Computed values

When CaLa2SiO6 (R-3) is calculated with HSE06, the cell volume per atom is 12.3 Å³ per atom.
We ran PBEsol on Ce2HfN2S2 (I4/mmm) and found that its cell length a is 4.172 angstrom, its lattice parameter c is 14.10 angstrom, its mass per unit volume is 7.455 g/cm3 and its ⟨dNN⟩ is 2.380 angstrom.
We ran PBEsol on La3Te4 (I-43d) and found that its formation energy per atom is -1.62 eV per atom.
We ran optPBE-vdW on rhombohedral ordered GeS0.5Se0.5 (R3m, No. 160) and found that its cell volume per atom is 25.2 Å³ per atom.
When monoclinic Ag2SiTe3 (Cc, No. 9) is calculated with r²SCAN, the cell volume per atom is 30.3 Å³ per atom.
We ran LAK on rhombohedral LuBiC3N6 (R3, No. 146) (-2% biaxial strain in the (0001) plane) (remark: doubtful) and found that its directionally averaged hole effective mass (harmonic mean) is 1.984 m0.
We ran rVV10 on rhombohedral CS14 (R-3m, No. 166) (at 0.5 GPa) and found that its directionally averaged hole effective mass (harmonic mean) is 2.952 m0.
We ran r²SCAN on rhombohedral Mg2BiSbO6 (R-3, No. 148) and found that its formation energy per atom is -2.07 eV per atom.
We ran SevenNet-l3i5 (machine-learned potential) on tetragonal EuNiSnGe2 (I4mm, No. 107) and found that its lowest optical-branch frequency at the BZ center (negative for an imaginary mode) is 57.65 cm⁻¹.
When tetragonal AgCd5 (P4/mmm, No. 123) is calculated with PBEsol (remark: without LO-TO splitting), the ω_max(Γ) is 137 cm⁻¹.
We ran r²SCAN on orthorhombic VWAs2 (Pmc21, No. 26) and found that its DOS near EF (about ±0.2 eV) is 0.577 states/eV per atom, its G_VRH is 91.37 GPa, its E_VRH is 232.0 GPa, its Poisson's ratio νH in the Hill approximation is 0.270, its polycrystalline P-wave velocity is 5.341 km s⁻¹ and its transverse acoustic velocity vT in polycrystalline form is 3.000 km s⁻¹.
We ran HSE06 on rhombohedral KTlI2 (R-3m, No. 166) and found that its computed electronic band gap is 3.83 eV.
We ran LDA on 4H-tin disulfide (P63mc, No. 186) (at 8 GPa) and found that its cell volume per atom is 18.9 Å³ per atom.
When Sn4Si7C (Pm) is calculated with PBEsol, the formation energy per atom is 0.31 eV per atom.
We ran r²SCAN on Cd2Sn2STe3 (P4mm) (on the lattice of Pb2Sn2STe3) and found that its ⟨dNN⟩ is 2.866 angstrom and its average of the 6 shortest interatomic distances from the Cd site is 3.222 angstrom.
When low-cristobalite aluminium phosphate (C2221, No. 20) is calculated with PBEsol, the computed Eg^dir is 5.535 eV.
We ran AK13 on monoclinic ordered In0.6Al0.4As0.4Sb0.6 (Cm, No. 8) (-2% biaxial strain in the (001) plane) and found that its computed Eg^dir is 0.987 eV.
When triclinic C2H18CdN2O12S2 (P-1, No. 2) (at 1 GPa) is calculated with TASK (remark: doubtful), the directionally averaged hole effective mass (harmonic mean) is 3.598 m0.
When tetragonal Ni9ZnSi2 (P4/mmm, No. 123) is calculated with r²SCAN (remark: doubtful: it includes the strain energy of another functional's geometry), the formation energy per atom is -0.32 eV per atom.
When orthorhombic YCu3Al2 (Cmmm, No. 65) is calculated with r²SCAN, the cell length a is 5.232 angstrom, the lattice parameter b is 8.747 angstrom, the lattice parameter c is 4.107 angstrom, the mass per unit volume is 5.893 g/cm3 and the ⟨dNN⟩ is 2.591 angstrom.
When V2MoO8 (Cmm2) (+2% biaxial strain in the (010) plane) is calculated with HSE06, the computed Eg^dir is 2.583 eV.
We ran r2SCAN+rVV10 on tetragonal NiCu6Al (P4/mmm, No. 123) and found that its computed electronic band gap is 0.00 eV.
We ran rVV10 on C8H20AsLiO4 (C2/c) and found that its lowest optical-branch frequency at the BZ center (negative for an imaginary mode) is 26.31 cm⁻¹.
When trigonal ordered In0.5Al0.5P0.5As0.5 (P3m1, No. 156) (+3% uniaxial strain along [1-100]) is calculated with r2SCAN+D3(BJ), the directionally averaged hole effective mass (harmonic mean) is 0.237 m0, the E_strain is 6.753 meV/atom and the uniaxial tensile stress (negative in compression) is 3.063 GPa.